First-principles data

formula & space group & case & theory & V/N [A^3/atom] \\
\hline
Ir$_{7}$Nb$_{5}$ & Pmm2 & -1.2% strain applied along the [010] axis & r2SCAN & 15.5 \\